Si in Fd3̄m, ordered alloy with As substituting for 1 of 32 Si atoms, neutral Si₃₁As supercell, space group I4̄3m, (111)[112̄] shear, all other stress components relaxed
functional: DFT (r2SCAN)
separation of the silicon–arsenic neighbours most extended by the load when sheared to 17.5% strain: 2.451 Å
separation of the silicon–arsenic neighbours most extended by the load when sheared to 21% strain: 2.460 Å
separation of the silicon–arsenic neighbours most extended by the load when sheared to 24.5% strain: 2.469 Å
separation of the silicon–arsenic neighbours most extended by the load when sheared to 28% strain: 2.479 Å
separation of the silicon–arsenic neighbours most extended by the load when sheared to 31.5% strain: 2.491 Å
separation of the silicon–arsenic neighbours most extended by the load when sheared to 35% strain: 2.498 Å